LiSbO3 (R3c) was studied in r²SCAN, where its hydrostatic piezoelectric coefficient dh equals 4.0 pC/N, its algebraically smallest principal piezoelectric strain constant under a polar-axis field equals -0.5 pC/N, its maximum shear piezoelectric coefficient equals 2.5 pC/N and its k²_max (thickness-shear mode) equals 0.4 %.